## Nb5Si3 [P63/mcm], Rh substituting for Si, 1 in 12
SevenNet-0 (machine-learned potential) results
substitution energy E_sub: 1.0 eV

## CoPS [No. 31], (110) surface plane, 13.3 Å slab
r2SCAN results
γ_surf: 1.1 J m⁻²